First-principles data

Q: What does GGA-PBEsol give for a (100) film of Co2PtNi3Al6 (about 12 Å thick ({102} on the underlying tetragonal axes), with Ir for the outermost Co)?
A: The vacuum work function is 4.81 eV.

Q: What does GGA-PBEsol give for Ge substituting for O (4-fold site) in Ca2Ga2O5 (Ima2) (1 in 20)?
A: The net magnetic moment of the simulation cell (spin only) is 2 Bohr magnetons and the largest on-site spin moment is 0.565 Bohr magnetons.

Q: What does r²SCAN+D3(BJ)+SOC give for an atomically thin sheet of Sb<sub>2</sub>AsS<sub>2</sub> (No. 12) (2 ML)?
A: The conduction band minimum below the vacuum level is 3.67 eV.

Task: estimate the HSE result for a neutral Ge interstitial in Sn4Ge3Si9 (Pm) (32-atom cell, from the pure elements) (remark: doubtful: it includes the strain energy of another functional's geometry).
Answer: E<sub>f</sub> 3.75 eV

Task: estimate the HSE result for the (010) face of Cs<sub>2</sub>Cd<sub>2</sub>OSe<sub>2</sub> (No. 12) (6.5 Å thick layer).
Answer: calculated min. direct gap 2.537 eV

Task: estimate the r²SCAN+SOC result for the Zr<sub>Hf</sub> defect in HfTa<sub>2</sub>N (No. 129) (1 out of 8).
Answer: DOS near E<sub>F</sub> (about ±0.4 eV) 0.628 states/eV per atom

Task: estimate the HSE result for K<sub>2</sub>HfH<sub>6</sub> (No. 189).
Answer: calculated bandgap 4.91 eV

Q: What does HSE give for La<sub>6</sub>PSb<sub>5</sub> (No. 12)?
A: The DOS near E<sub>F</sub> (about ±0.4 eV) is 0.095 states/eV per atom.

Task: estimate the r²SCAN+SOC result for Sr2Au2Ge3 (Cmcm) (remark: doubtful: it includes the strain energy of another functional's geometry).
Answer: ΔE<sub>f</sub> -0.60 eV per atom

Q: What does r²SCAN give for the (010) surface of Mg2ZnSi (Amm2) (5.8 Å film)?
A: The vacuum work function is 4.12 eV.

Q: What does vdW-DF2 give for the (100) face of MnFe<sub>7</sub> (No. 139) (7.9 Å thick layer)?
A: The net magnetic moment μ is 2.18 Bohr magnetons per atom.

Task: estimate the GGA-PBEsol result for the Mo<sub>Pt</sub> defect (next to 3 Pt and 3 Te) in mitrofanovite Pt<sub>3</sub>Te<sub>4</sub> (1 out of 12).
Answer: substitution energy 1.52 eV